Calculated properties

Within r2SCAN+rVV10, R-Nb2O5 in C2/m is found to have a harmonic mean of the directional hole effective masses of 1.899 m_e.
Within DFT (r2SCAN), moganite (silica) (+1.6% (010) biaxial strain) (remark: doubtful) is found to have a harmonic mean of the directional hole effective masses of 3.480 m_e.
Within r2SCAN+D3(BJ), In₃Ga₃Se₄Te₂ in #8 is found to have a harmonic mean of the directional hole effective masses of 0.255 m_e.
Within r2SCAN+rVV10, BaSc2Al2O7 in P63/m (at 4.5 GPa) is found to have a harmonic mean of the directional hole effective masses of 2.254 m_e.
Within BEEF-vdW, In2S3 in R-3c (+5.4% shear strain between [11-20] and [1-100]) is found to have a harmonic mean of the directional hole effective masses of 0.682 m_e.
Within WC, AgInGeS₄ in #82 (remark: doubtful) is found to have a harmonic mean of the directional hole effective masses of 0.453 m_e.
Within BLYP, ruthenium tetraphosphide in #20 (lattice parameters set to FeP₄ values) is found to have a harmonic mean of the directional hole effective masses of 0.382 m_e.
beryllium oxide in #136 (-2% [100] uniaxial strain) was studied in DFT (PBEsol), where its harmonic mean of the directional hole effective masses equals 1.442 m_e, its E_strain equals 2.518 meV/atom and its uniaxial normal stress (compression negative) equals -5.167 GPa.
Cd₃HgZn₄Se₈ (cadmium mercury zinc selenide) in #160 was studied in DFT (r2SCAN), where its harmonic mean of the directional hole effective masses equals 0.301 m_e.
strontium zinc oxide in #166 was studied in AM05, where its harmonic mean of the directional hole effective masses equals 1.361 m_e.
H₄CuO₂Cl₂ in #53 was studied in r2SCAN+rVV10 (remark: doubtful), where its harmonic mean of the directional hole effective masses equals 3.681 m_e.
Within DFT (PBEsol), Cd4S3Te in Pm is found to have a harmonic mean of the directional hole effective masses of 0.206 m_e, a modulus of rigidity (Hill average) of 15.76 GPa, a Young's modulus (Voigt–Reuss–Hill average) of 43.09 GPa, a Poisson's ratio from the Hill-averaged bulk and shear moduli of 0.368 and a vL (polycrystal) of 3.801 km/s.
Tl2SCl4Br2 in I4/mmm (on the lattice of Cs2SCl4Br2) was studied in DFT (r2SCAN), where its harmonic mean of the directional hole effective masses equals 1.833 m_e.
Li3AuS2 in R32 was studied in DFT (LDA) (remark: doubtful), where its harmonic mean of the directional hole effective masses equals 2.741 m_e.
In₂Ga₂SSe₃ in #6 (-2.4% (001) biaxial strain) was studied in vdW-DF-C09, where its harmonic mean of the directional hole effective masses equals 0.341 m_e.
Within DFT (LDA), C7H8Cl2O4 in C2 (at 4 GPa) (remark: doubtful) is found to have a harmonic mean of the directional hole effective masses of 8.751 m_e.